{"formula": "tetragonal HfZrTa2Ge2", "sg": "No. 107", "case": "under uniaxial strain of -0.5% in the [110] direction", "xc": "MACE-MPA-0 (machine-learned potential)", "E(ε) − E(0) [meV atom⁻¹]": 0.446, "uniaxial stress σ (positive in tension) [GPa]": -1.530}
{"formula": "rhombohedral GaAlSb2", "sg": "No. 160", "case": "under biaxial strain of +2.4% in the (0001) plane", "xc": "GGA-PBEsol", "E(ε) − E(0) [meV atom⁻¹]": 10.50, "mean biaxial stress (tension positive) [GPa]": 2.510}
{"formula": "Rb2TeO2F4", "sg": "I4/m", "case": "-1.6% uniaxial strain along [001]", "xc": "SevenNet-l3i5 (machine-learned potential)", "E(ε) − E(0) [meV atom⁻¹]": 0.298, "uniaxial stress σ (positive in tension) [GPa]": -0.283}
{"formula": "tetragonal CdSiN2", "sg": "No. 122", "case": "under biaxial strain of +1.2% in the (001) plane", "xc": "SOGGA", "E(ε) − E(0) [meV atom⁻¹]": 2.040, "mean biaxial stress (tension positive) [GPa]": 2.353}
{"formula": "Ga3AlAs2Sb2", "sg": "R3m", "case": "+1% uniaxial strain along [1-100]", "xc": "GGA-PBEsol", "E(ε) − E(0) [meV atom⁻¹]": 0.532, "uniaxial stress σ (positive in tension) [GPa]": 0.727}
{"formula": "rhombohedral InGaO3", "sg": "No. 161", "case": "under biaxial strain of +1.5% in the (0001) plane", "xc": "PET-MAD-S 1.6 (machine-learned potential)", "E(ε) − E(0) [meV atom⁻¹]": 6.317, "mean biaxial stress (tension positive) [GPa]": 6.064}
{"formula": "thortveitite-type indium disilicate", "case": "ε = -2.4% along [010], all other strain components zero", "xc": "optB86b-vdW", "E(ε) − E(0) [meV atom⁻¹]": 5.116, "uniaxial stress σ (positive in tension) [GPa]": -5.250}
{"formula": "tetragonal Ga3AlP4", "sg": "No. 115", "case": "under biaxial strain of +0.75% in the (001) plane", "xc": "SevenNet-0 (machine-learned potential)", "E(ε) − E(0) [meV atom⁻¹]": 0.696, "mean biaxial stress (tension positive) [GPa]": 0.704}
{"formula": "tetragonal Ga2At3", "sg": "No. 141", "case": "under biaxial strain of -0.75% in the (110) plane", "xc": "HSE", "E(ε) − E(0) [meV atom⁻¹]": 0.363, "mean biaxial stress (tension positive) [GPa]": -0.205}
{"formula": "half-Heusler ZrRhBi", "case": "+2% equibiaxial strain in (001), other strain components zero", "xc": "SCAN", "E(ε) − E(0) [meV atom⁻¹]": 16.48, "mean biaxial stress (tension positive) [GPa]": 5.856}
{"formula": "monoclinic Sr3Ca3Pt3Ag2Au", "sg": "No. 5", "case": "under biaxial strain of +1.2% in the (100) plane", "xc": "PET-OMat-S (machine-learned potential)", "E(ε) − E(0) [meV atom⁻¹]": 2.042, "mean biaxial stress (tension positive) [GPa]": 0.992}
{"formula": "orthorhombic Ca4OS3", "sg": "No. 31", "case": "[100]–[010] shear strain: +1.2%", "xc": "GGA-PBEsol", "E(ε) − E(0) [meV atom⁻¹]": 0.023, "shearing stress (τ) [GPa]": 0.028}
{"formula": "cubic cadmium selenide", "sg": "No. 216", "case": "ε = -2.4% along [111], all other strain components zero", "xc": "AM05", "E(ε) − E(0) [meV atom⁻¹]": 4.221, "uniaxial stress σ (positive in tension) [GPa]": -2.034}
{"formula": "rhombohedral ScCuO2", "case": "under uniaxial strain of -1.6% in the [1-100] direction", "xc": "SevenNet-0 (machine-learned potential)", "E(ε) − E(0) [meV atom⁻¹]": 1.468, "uniaxial stress σ (positive in tension) [GPa]": -2.234}
{"formula": "Ga3Al2P3Sb2", "sg": "Imm2", "case": "-3% biaxial strain in the (001) plane", "xc": "PET-OMat-S (machine-learned potential)", "E(ε) − E(0) [meV atom⁻¹]": 14.12, "mean biaxial stress (tension positive) [GPa]": -3.264}
{"formula": "orthorhombic CdZn3SeTe3", "sg": "No. 38", "case": "under biaxial strain of +1% in the (010) plane", "xc": "r²SCAN", "E(ε) − E(0) [meV atom⁻¹]": 1.647, "mean biaxial stress (tension positive) [GPa]": 0.917}
{"formula": "rhombohedral Na2LaO6I", "sg": "No. 148", "case": "under biaxial strain of +2% in the (11-20) plane", "xc": "r²SCAN+rVV10", "E(ε) − E(0) [meV atom⁻¹]": 5.831, "mean biaxial stress (tension positive) [GPa]": 3.292}
{"formula": "orthorhombic germanium disulfide", "sg": "No. 43", "case": "ε = +1.6% along [010], all other strain components zero", "xc": "GGA-PBEsol", "E(ε) − E(0) [meV atom⁻¹]": 1.052, "uniaxial stress σ (positive in tension) [GPa]": 0.762}
{"formula": "rhombohedral Al3B2P3As2", "sg": "No. 160", "case": "+1.5% equibiaxial strain in (0001), other strain components zero", "xc": "r²SCAN", "E(ε) − E(0) [meV atom⁻¹]": 5.524, "mean biaxial stress (tension positive) [GPa]": 3.204}
{"formula": "trigonal GaAl3N3As", "sg": "No. 156", "case": "under biaxial strain of -2.4% in the (0001) plane", "xc": "N12", "remark": "doubtful", "E(ε) − E(0) [meV atom⁻¹]": 4.980}
{"formula": "trigonal InAl3Sb2P2", "sg": "No. 156", "case": "under uniaxial strain of +0.5% in the [1-100] direction", "xc": "r²SCAN", "E(ε) − E(0) [meV atom⁻¹]": 0.196, "uniaxial stress σ (positive in tension) [GPa]": 0.480}
{"formula": "rock-salt cadmium sulphide", "sg": "No. 225", "case": "under uniaxial strain of +1% in the [110] direction", "xc": "GGA-PBEsol", "E(ε) − E(0) [meV atom⁻¹]": 0.566, "uniaxial stress σ (positive in tension) [GPa]": 0.933}
{"formula": "tetragonal Na2TlNbO4", "sg": "No. 121", "case": "under biaxial strain of -2% in the (001) plane", "xc": "r²SCAN+D3(BJ)", "E(ε) − E(0) [meV atom⁻¹]": 3.103, "mean biaxial stress (tension positive) [GPa]": -1.462}
{"formula": "rhombohedral MgZnSe2", "sg": "No. 160", "case": "+3% equibiaxial strain in (0001), other strain components zero", "xc": "GGA-PBEsol", "E(ε) − E(0) [meV atom⁻¹]": 15.81, "mean biaxial stress (tension positive) [GPa]": 3.369}